Within r²SCAN, Mo1 Sc1 Si1 (P4/nmm) is found to have a formation energy of -0.6 eV per atom.